First-principles data

tetragonal CaSmAlO4 (I4mm, #107) | DFT (r2SCAN) | average volume per atom: 11.5 Å^3/atom
hexagonal Ni2Sn(10-10) surface (P63/mmc, #194), nonmagnetic calculation | DFT (r2SCAN) (remark: perhaps lowered by a distortion) | specific surface energy: 1.31 J/m²